Computed values

Calculations on CdSnSe in R3m with PBEsol yield a density of 5.785 g/cm^3, a mean nearest-neighbour (NN) spacing of 2.754 Å, a cell parameter a of 3.620 Å, a c of 23.52 Å and an avg. NN distance at the Cd site (8 neighbors) of 3.483 Å.
With HSE06+D3, we obtain for CTe2 in Pbcn a density of 3.826 g/cm^3, a cell parameter a of 6.614 Å, a b of 8.592 Å and a c of 8.162 Å.
With r2SCAN, we obtain for KLuFeCl6 in P312 a density of 3.115 g/cm^3, a mean nearest-neighbour (NN) spacing of 2.571 Å, a cell parameter a of 6.590 Å, a c of 6.839 Å and an avg. NN distance at the Lu site (6 neighbors) of 2.590 Å.
With PBEsol, we obtain for Fe6TlSn in P4/mmm a density of 10.30 g/cm^3, a mean nearest-neighbour (NN) spacing of 2.574 Å, a cell parameter a of 4.155 Å, a c of 6.144 Å and an avg. NN distance at the Tl site (8 neighbors) of 2.605 Å.
Calculations on Hf3Ta2CrN6 in P3m1 with PBEsol yield a density of 13.52 g/cm^3, a mean nearest-neighbour (NN) spacing of 2.174 Å, a cell parameter a of 3.020 Å, a c of 16.07 Å and an avg. NN distance at the Cr site (6 neighbors) of 2.126 Å.
Calculations on Ba2OPo in P4/nmm with r2SCAN yield a density of 6.220 g/cm^3, a mean nearest-neighbour (NN) spacing of 2.811 Å, a cell parameter a of 5.122 Å, a c of 10.17 Å and an average first-shell bond length around the Ba site of 2.658 Å.
Calculations on LaCuIn in P6_3/mmc with r2SCAN (remark: doubtful: the cell's symmetry or starting geometry may have kept it from a lower structure) yield a density of 7.091 g/cm^3, a mean nearest-neighbour (NN) spacing of 2.925 Å, a cell parameter a of 4.709 Å, a c of 7.737 Å and an avg. NN distance at the Cu site (10 neighbors) of 3.205 Å.
With r2SCAN, we obtain for MgNiGe2 in Cmcm a density of 5.775 g/cm^3, a mean nearest-neighbour (NN) spacing of 2.463 Å, a cell parameter a of 3.834 Å, a b of 18.20 Å, a c of 3.763 Å and an avg. NN distance at the Mg site (15 neighbors) of 3.100 Å.
Calculations on rocksalt HgO (I4/mmm before relaxation) with PBEsol yield a density of 12.65 g/cm^3, a mean nearest-neighbour (NN) spacing of 2.423 Å, a cell parameter a of 4.845 Å and a minimum pair distance r_min around Hg sites of 2.423 Å. Measurements on HgO (montroydite, orthorhombic, Pnma) find a density of 11.1 g/cm³ (277 K).
Calculations on MoPt3Co2 in P-6m2 with r2SCAN yield a density of 15.71 g/cm^3, a mean nearest-neighbour (NN) spacing of 2.649 Å, a cell parameter a of 2.749 Å, a c of 12.91 Å and an avg. NN distance at the Pt site (12 neighbors) of 2.712 Å.
With r2SCAN+rVV10, we obtain for SnGeSe3 in P-31m a density of 5.476 g/cm^3, a mean nearest-neighbour (NN) spacing of 2.469 Å, a cell parameter a of 6.676 Å, a c of 6.728 Å and an average first-shell bond length around the Se site of 2.362 Å.
Calculations on Al2HfVN4 in R3m with PBEsol yield a density of 7.654 g/cm^3, a mean nearest-neighbour (NN) spacing of 2.048 Å, a cell parameter a of 2.965 Å, a c of 29.01 Å and an avg. NN distance at the Al site (6 neighbors) of 2.058 Å.
With r2SCAN, we obtain for AgAlSe2 in P-4m2 a density of 4.953 g/cm^3 and a mean nearest-neighbour (NN) spacing of 2.471 Å. In the lab, AgAlSe2 (chalcopyrite, I-42d) shows a density of 5.07 g/cm³ (X-ray).
With r2SCAN, we obtain for CsRbReO4 in I-4 a density of 3.803 g/cm^3, a mean nearest-neighbour (NN) spacing of 2.109 Å, a cell parameter a of 6.848 Å, a c of 8.724 Å and an avg. NN distance at the Re site (4 neighbors) of 1.791 Å.
Calculations on Sc2STe2 in R-3m with r2SCAN+rVV10 yield a density of 4.787 g/cm^3, a mean nearest-neighbour (NN) spacing of 2.786 Å, a cell parameter a of 3.927 Å, a c of 29.39 Å and an avg. NN distance at the Sc site (6 neighbors) of 2.791 Å.
With r2SCAN, we obtain for Pb2Hg3SSe4 in R3m a density of 7.681 g/cm^3, a mean nearest-neighbour (NN) spacing of 2.685 Å, a cell parameter a of 4.335 Å, a c of 54.37 Å and an avg. NN distance at the Pb site (4 neighbors) of 2.981 Å.
With HSE06, we obtain for CaHF in P4_222 a density of 2.458 g/cm^3, a mean nearest-neighbour (NN) spacing of 2.361 Å, a cell parameter a of 5.456 Å and a c of 5.454 Å.
With HSE06, we obtain for KCdBiBr6 in P312 a density of 4.124 g/cm^3, a mean nearest-neighbour (NN) spacing of 2.870 Å, a cell parameter a of 7.323 Å, a c of 7.281 Å and an avg. NN distance at the K site (6 neighbors) of 3.369 Å.
Calculations on Na2ScInCl6 in R3 (R3-type order, 50% pairs of dissimilar atoms) with PBEsol yield a density of 2.724 g/cm^3, a mean nearest-neighbour (NN) spacing of 2.599 Å, a cell parameter a of 7.028 Å and a c of 35.78 Å.
With PBEsol, we obtain for PtCoNi4 in Pmmm a density of 11.99 g/cm^3, a mean nearest-neighbour (NN) spacing of 2.427 Å, a cell parameter a of 2.556 Å, a b of 3.493 Å, a c of 7.579 Å and an avg. NN distance at the Pt site (12 neighbors) of 2.569 Å.
Calculations on In4TeSeS2 in P1 with HSE06+D3 yield a density of 4.980 g/cm^3, a mean nearest-neighbour (NN) spacing of 2.586 Å, a cell parameter a of 8.024 Å, a b of 8.029 Å and a c of 9.119 Å.
With rVV10, we obtain for Sn4TiSSe9 in P3m1 a density of 5.398 g/cm^3, a mean nearest-neighbour (NN) spacing of 2.722 Å, a cell parameter a of 3.854 Å, a c of 30.27 Å and an avg. NN distance at the Sn site (6 neighbors) of 2.761 Å.
Calculations on TaTiW2 in Fm-3m with r2SCAN yield a density of 15.07 g/cm^3, a mean nearest-neighbour (NN) spacing of 2.774 Å, a cell parameter a of 6.406 Å and an avg. NN distance at the Ti site (8 neighbors) of 2.774 Å.
With r2SCAN, we obtain for Sr3MnN3 in P63/m (spins alternating (0001) planes) a density of 4.455 g/cm^3 and a mean nearest-neighbour (NN) spacing of 2.131 Å.
With r2SCAN, we obtain for InPbTe2 in P4/mmm a density of 7.294 g/cm^3, a mean nearest-neighbour (NN) spacing of 3.201 Å, a cell parameter a of 4.527 Å, a c of 6.412 Å and an avg. NN distance at the Pb site (6 neighbors) of 3.203 Å.
Calculations on Pb3MgSnSe5 in R-3m (R-3m-type order, 0% pairs of dissimilar atoms) with r2SCAN yield a density of 7.074 g/cm^3, a mean nearest-neighbour (NN) spacing of 2.989 Å, a cell parameter a of 4.234 Å and a c of 105.2 Å.
Calculations on Hf2FeCd in P4/mmm with PBEsol yield a density of 12.33 g/cm^3.
Calculations on Cr5Si in P-3m1 with r2SCAN yield a density of 7.106 g/cm^3, a mean nearest-neighbour (NN) spacing of 2.421 Å, a cell parameter a of 3.988 Å, a c of 4.887 Å and an avg. NN distance at the Cr site (8 neighbors) of 2.441 Å.
With PBEsol, we obtain for Cd2Pt6Si in C2/m a density of 15.85 g/cm^3, a mean nearest-neighbour (NN) spacing of 2.479 Å, a cell parameter a of 9.402 Å, a b of 5.519 Å, a c of 5.956 Å and a lattice parameter β (conventional cell) of 105.2 deg.
Calculations on TeSeO4 in P-1 with rev-vdW-DF2 yield a density of 4.842 g/cm^3, a mean nearest-neighbour (NN) spacing of 1.809 Å, a cell parameter a of 7.726 Å, a b of 7.822 Å and a c of 7.845 Å. Measurements on TeSeO4 (Cc) find a density of 4.927 g/cm³ (X-ray diffraction).
Calculations on Fe2Pd in P-3m1 with PBEsol yield a density of 9.479 g/cm^3, a mean nearest-neighbour (NN) spacing of 2.511 Å, a cell parameter a of 4.150 Å, a c of 5.122 Å and an avg. NN distance at the Pd site (14 neighbors) of 2.719 Å.
With r2SCAN, we obtain for Ti2V2Si4As3P in I4mm a density of 5.320 g/cm^3, a mean nearest-neighbour (NN) spacing of 2.529 Å, a cell parameter a of 4.812 Å, a c of 15.25 Å and an avg. NN distance at the Ti site (9 neighbors) of 2.644 Å.